Ir(111), with a quarter layer of O in fcc hollows (2×2), recoil ejection of IrO from the surface, outward-normal kick to the whole IrO group incl. shared ligands, 9 Ir-Ir and 2 O-Ir bonds to the surface, Ir 1.22 Å below the highest atom, 1.02 nm² cell, 0 K, single trajectory at 9.908 eV recoil by r2SCAN molecular dynamics => sum of the sphere-projected local magnetic moments on the IrO at 17.04 fs 0.00 Bohr magnetons, sum of the sphere-projected local magnetic moments on the IrO at 38.04 fs 0.00 Bohr magnetons, sum of the sphere-projected local magnetic moments on the IrO at 59.04 fs 1.55 Bohr magnetons, sum of the sphere-projected local magnetic moments on the IrO at 83.04 fs 1.69 Bohr magnetons, sum of the sphere-projected local magnetic moments on the IrO at 115.93 fs 1.65 Bohr magnetons, sum of the sphere-projected local magnetic moments on the IrO at 154.93 fs 2.34 Bohr magnetons
amorphous oxide with a metal composition of In:Ga:Zn = 3:2:1, H atom (neighbours Ga at 1.57 Å (which has 4 O), In at 2.27 Å (4 O); nearest O at 2.40 and 2.51 Å) at an O vacancy holding one H (charge -1; as H on metal; the missing O was bonded to 1 In, 2 Ga and 1 Zn; nearest metals Ga at 1.8 Å, Ga at 2.2 Å, In at 2.5 Å, Ga at 3.0 Å and Zn at 3.2 Å) by LAK on r2SCAN geometries (remark: such values missed their lab check, which had only other elements; a learned potential made the glass; it may ionize in a larger cell; metals trap two of the electrons, and in HSE06 such forms are almost never as stable as charge +1; includes a lasting rearrangement of the glass) => nuclear quadrupole coupling constant C_Q of ²H 0.071 MHz, quadrupole asymmetry parameter η 0.02
4H-SiC, Na_C defect, 4H polytype, C(h) site, +2 charge state, 1 unpaired electron, off-site Na akin to an interstitial adjacent to a vacancy, no phonon–carrier scattering, directional average by HSE06 (partly with r2SCAN force constants) + T-matrix and Boltzmann transport (remark: the same calculation in r2SCAN missed its lab check on dopants that give free carriers; the defect's scattering is probably a little low; leaves out scattering by the defect's spin or reorientation; may not be converged in the phonon mesh; from a small supercell, whose images affect the defect strongly; rough, as a distortion around the defect is nearly unstable) => lattice contribution to the thermal conductivity at 300 K with 1 × 10¹⁷ defects per cm³ 469 W m-1 K-1, lattice thermal conductivity (LTC) with 1 × 10^18 defects/cm^3 at T = 300 K 447 W m-1 K-1, phonon contribution to the thermal conductivity at 300 K with 1 × 10¹⁹ defects per cm³ 335 W m-1 K-1, κ_latt(300 K) at a defect concentration of 1×10²⁰ cm⁻³ 140 W m-1 K-1
Al on Si's site near the interface of SiO2 on the polar faces of 4H-SiC, 1.3 Å into the amorphous SiO2 from interface 2, the C face, (000-1), of 4H-SiC against SiO2, at a site bonded to 1 C + 3 O by HSE06 hybrid DFT (remark: one site in one model; this method missed its lab check) => isotropic part of the C-13 hyperfine tensor on the atom with the most spin, charge state 0 44.8 MHz
CoSi2 (Fm-3m), free-standing 1.94 nm diameter [110] nanowire, 89 atoms per repeat, as Co30Si59 by r2SCAN meta-GGA (remark: its moments are unsure; another spin state competes) => largest atomic moment, m_max 0.00 Bohr magnetons
acetic acid adsorbed on Pt(111), with a quarter layer of O in fcc hollows (2×2), molecularly adsorbed at 0.94 per nm² by r2SCAN+rVV10 (remark: at best metastable, as a reacted form is lower in r2SCAN+rVV10) => Bader net charge on the adsorbed molecule or its fragments 0.11 e, adsorbate-induced work function change -1.00 eV
fluorinated wurtzite ZnO(0001), with 5.6 bridging F per nm², recoil ejection of F from the surface, F atom 0.01 Å below the topmost atom, with 3 F-Zn bonds to the surface, recoil along the outward surface normal, 1.08 nm² cell, 0 K by r2SCAN molecular dynamics (remark: not checked against measurements) => outward kinetic energy of the emitted fluorine atom far from the surface, estimated for a recoil of 7.889 eV 2.47 eV
cubic diamond (C), Ag_C defect, total magnetic moment 1 μB for q = +2 and 2 μB for q = +1 by HISS (remark: the spin is unsure; such values missed their lab check) => Eem^vert (e⁻ capture, initial q = +2) 5.32 eV, E_abs for electron photoemission to the conduction band from q = +1 (vertical) 5.73 eV, Eem^vert (h⁺ capture, initial q = +1) 0.29 eV, vertical absorption energy for exciting a valence band electron to the defect at charge +2 0.70 eV
cubic InP (F-43m), Bi_P at the P core of the 90° Shockley partial dislocation, Burgers vector 1/6⟨112⟩, line along ⟨110⟩, glide plane (111), core structure: glide set, with the double-period reconstruction, one defect per 16.7 Å of line by r2SCAN meta-GGA => shortest interatomic distance from Bi in the bulk crystal (charge state 0) 2.80 Å, Löwdin partial charge of Bi in the bulk for the 0 charge state -0.04 e, V_rel in bulk (charge state 0) 20.3 Å^3
bixbyite In2O3, nearest-neighbor F_O–V_In pair, In site in a shell of 6 O, mean radius 2.19 Å, charge states +2 and +1 with net moments of 2 μB and 1 μB respectively by r2SCAN meta-GGA (remark: the same atoms are lower as another defect; one charge would lose its carrier to a band; from an extrapolated curve; such barriers missed their lab check, and real ones can be far lower) => height of the crossing point above the initial-state minimum in the configuration coordinate diagram, electron capture at q = +2 0.28 eV, Eb (Marcus), electron capture, q = +2 0.58 eV
clean Al(111) surface after addition of 10.9 O/nm², recoil ejection of Al from the surface, out-of-plane outward kick to Al, recoil energy 9.519 eV, surface bonds 9 Al-Al and 3 Al-O, 0.68 Å below the highest atom, 0.83 nm² cell, T 0 K, one MD run by r2SCAN molecular dynamics => Al restoring force (t = 55.05 fs) 1.59 eV/Å, Al restoring force (t = 66.6 fs) 1.54 eV/Å, Al restoring force (t = 83.52 fs) 0.88 eV/Å, Al restoring force (t = 104.52 fs) 0.27 eV/Å
gaseous InMe2(OH), name: hydroxodimethylindium by G0W0@ωB97X-D3(BJ)//ωB97X-D3(BJ) (remark: not checked against measurements) => BE of occupied level 2 (levels counted from the highest, degeneracies grouped) 10.4 eV, BE of occupied level 3 (levels counted from the highest, degeneracies grouped) 10.5 eV, BE of occupied level 4 (levels counted from the highest, degeneracies grouped) 12.8 eV, BE of occupied level 5 (levels counted from the highest, degeneracies grouped) 14.1 eV, BE of occupied level 6 (levels counted from the highest, degeneracies grouped) 15.2 eV, BE of occupied level 7 (levels counted from the highest, degeneracies grouped) 21.9 eV